Within r²SCAN+rVV10, MgV₂Te₃ [No. 36] is found to have a volumetric mass density of 5.92 g/cc, an energy relative to the most stable decomposition products of 29 meV/atom and an atomization energy per atom of 3.94 eV per atom. Within DFT (r2SCAN), LaPtAl2 [Cmcm] is found to have a volumetric mass density of 7.53 g/cc, an energy relative to the most stable decomposition products of -20 meV/atom, an atomization energy per atom of 5.22 eV per atom and a DOS at EF of 0.41 per eV per atom. Within DFT (r2SCAN), Li8Sb2Te [Immm] is found to have a volumetric mass density of 3.35 g/cc, an energy relative to the most stable decomposition products of 23 meV/atom and an atomization energy per atom of 2.66 eV per atom. Within DFT (r2SCAN), CuCrS₂ [No. 166] is found to have a volumetric mass density of 4.04 g/cc, an energy relative to the most stable decomposition products of 46 meV/atom and an atomization energy per atom of 4.06 eV per atom. Experimentally, LuSF (hexagonal β, P63/mmc) has a density of 6.73 g/cm³ (X-ray density). Within DFT (PBE), LuSF [R-3m] is found to have a volumetric mass density of 6.68 g/cc, an energy relative to the most stable decomposition products of 28 meV/atom and an atomization energy per atom of 5.69 eV per atom. Na2CaZn3As4 [Cm] was studied in r²SCAN+rVV10, where its volumetric mass density equals 4.82 g/cc, its energy relative to the most stable decomposition products equals 85 meV/atom, its atomization energy per atom equals 2.75 eV per atom and its DOS at EF equals 0.10 per eV per atom. Within DFT (r2SCAN), Lu₂ZrO₄(SeO₄) [No. 121] is found to have a volumetric mass density of 7.61 g/cc, an energy relative to the most stable decomposition products of 54 meV/atom and an atomization energy per atom of 6.06 eV per atom. NaBi₂FeS₅ [No. 10] was studied in DFT (r2SCAN), where its volumetric mass density equals 4.90 g/cc, its energy relative to the most stable decomposition products equals 74 meV/atom, its atomization energy per atom equals 3.37 eV per atom and its DOS at EF equals 0.09 per eV per atom.